Computed values

Formula & Symmetry & System & Functional & Remark & Result \\
\hline
bare Mo(110) surface & - & band of the C-H stretch of CH3 bonded to three Mo (the higher in wavenumber of 2 such; one mode per cell) at the reacting site after the step Pt(MeCp)Me3 → Pt(MeCp)Me2* + Me*, 1.1 nm² cell & PBEsol & such values missed their lab check in r2SCAN+rVV10; other bonds also changed, which the equation doesn't show; the product may have lower forms & harmonic normal-mode frequency 2750 cm^-1 \\
amorphous SiO₂ surface model (OH coverage = 4.1 nm⁻²) & - & band of the bend of OH bonded to Si (the higher in wavenumber of 2 such; one mode per cell) at the reacting site after the step O-H* + O-Hf(OH)3* → (O)2Hf(OH)2* + H2O (earlier: HfCl4 binds at O-H and loses Cl as HCl, then H2O replaces the grafted group's Cl with OH, releasing HCl (three times)), 1.5 nm² cell & PBEsol & such values missed their lab check in r2SCAN+rVV10; one small patch, and a learned potential made the glass; the product may have lower forms & harmonic normal-mode frequency 1154 cm^-1 \\
amorphous HfO₂ surface model (OH coverage = 6.7 nm⁻²) & - & band of the O-H stretch of weakly hydrogen-bonded OH bonded to two Hf (one mode per cell) at the reacting site after the step O-H* + O-HfCl3* → (O)2HfCl2* + HCl (earlier: HfCl4 binds at O-H and loses Cl as HCl), 1.2 nm² cell & PBEsol & such values missed their lab check in r2SCAN+rVV10; one small patch, and a learned potential made the glass; the product may have lower forms & harmonic normal-mode frequency 3450 cm^-1 \\
zinc-blende indium phosphide & F4̄3m & pair made of a substitutional beryllium impurity at the indium site and a phosphorus-on-indium antisite defect, charge +1, Cs symmetry, local vibrational mode: the 5th highest of 14 found about its light atoms & r²SCAN & further local modes may be missing; the cell may be too small & mode frequency (harmonic) 370 cm^-1 \\
cubic gallium antimonide & - & pair made of a missing antimony atom and a hydrogen interstitial, charge 0, Cs symmetry, local vibrational mode: the 3rd highest of 3, a bend or wag of H across its bond to Ga & HSE06 at r2SCAN's lattice & - & harmonic wavenumber for a supercell of 64 lattice sites with single-k-point sampling 494 cm^-1 \\
clean 2×1-reconstructed Si(001) surface & - & gain peak (mostly the Sn-H stretch of SnH bonded to three Si) in the infrared difference spectrum (after less before, reacting groups only, field normal to the surface, 20 cm-1 line width) of the step AsH3(g) → AsH2* + H* (at the two atoms of one dimer (bare Si and bare Sn)), 2.4 nm² cell & r2SCAN+rVV10 & the product may have lower forms & harmonic normal-mode frequency 1871 cm^-1 \\
ordered Hf₀.₅Zr₀.₅O₂ & Pc & pair made of a substitutional silicon impurity at the hafnium site and an oxygen self-interstitial, polar orthorhombic phase, Hf and Zr in alternate (001) planes, charge -2, at a 3-fold site of O, C1 symmetry, local vibrational mode: the 2nd highest of 3 found about its light atoms, mainly a stretch of O-Si & RPBE at r2SCAN's lattice & its lab check passed, but had no case like this; may lie within the host's longitudinal optical band & mode frequency (harmonic) 805 cm^-1 \\
bare Ru(0001) surface & - & band of the C-C stretch of CH bonded to two C and Co (the lower in wavenumber of 2 such; one mode per cell) at the reacting site after the step CoCp(CO)2 → Co(C5H5)(CO)* + CO*, 1.0 nm² cell & r2SCAN+rVV10 & such values missed their lab check in r2SCAN+rVV10; the product may have lower forms & harmonic normal-mode frequency 1131 cm^-1; harmonic wavenumber after deuteration (H → D) 1074 cm^-1 \\
bare W(110) surface & - & band of the antisymmetric Mo-F stretch of F bonded to Mo and W (mixed with the W-F stretch of F bonded to Mo and W; 2 modes per cell) at the reacting site after the step MoF6 → MoF5* + F*, 1.1 nm² cell & r2SCAN+rVV10 & such values missed their lab check in r2SCAN+rVV10; the product may have lower forms & intensity-weighted band center in the harmonic approximation 484 cm^-1 \\
ZnTe & F-43m & interstitial H, charge -1, C2v symmetry, local vibrational mode: the highest of 4, an asymmetric Zn-H-Zn stretch & HSE06 at r2SCAN's lattice & - & harmonic wavenumber for a supercell of 64 lattice sites with single-k-point sampling 1365 cm^-1 \\
zircon-type ZrSiO₄ & - & hydrogen interstitial, charge -1, C2h symmetry, local vibrational mode: the 2nd highest of 2, a bend or wag of H across its bonds to Si and Si & PBEsol at r2SCAN's lattice & - & mode frequency (harmonic) 1343 cm^-1 \\
wurtzite ZnO & P63mc & Al on Zn's site next to Li on Zn's site, charge 0, Cs symmetry, local vibrational mode: the 6th highest of 10, in a phonon gap & r²SCAN & its lab check passed, but had no case like this & mode frequency (harmonic) 359 cm^-1; harmonic mode frequency ω (defect Li as ⁶Li instead of ⁷Li) 362 cm^-1; harmonic frequency ω with an O atom 1.94 Å away from the defect's Li labeled as ¹⁸O instead of ¹⁶O 355 cm^-1 \\